Simulation summary

At the r2SCAN level, the (001) surface plane of CuAg in P4/nmm shows a surface energy of 1.0 J/m².

According to r2SCAN+rVV10, the (102) surface plane of ZrF4 in I4/mmm has a surface energy of 0.4 J/m².

According to r2SCAN+rVV10, the (001) surface plane of Ag2CdSiTe4 in I-42m (remark: may be polar) has a surface energy of 0.8 J/m².

At the r2SCAN+rVV10 level, the (010) surface plane of HgIn4Se3 in Pmn2_1 shows a surface energy of 0.3 J/m².

According to r2SCAN, the (210) surface plane of Zr2Be2In in P4/mbm has a surface energy of 2.1 J/m².

According to r2SCAN, the (011) surface plane of LiIn(CN2)2 in Pbcn has a surface energy of 0.6 J/m².

According to r2SCAN, the (101) surface plane of ErPt2Si2 in I4/mmm has a surface energy of 1.4 J/m².

At the r2SCAN+rVV10 level, the (021) surface plane of RbSbS3 in P2_1 shows a surface energy of 0.3 J/m².